Calculated properties

r2SCAN gives La3S4 deposited on Si(001) an interface energy of 0.91 J/m².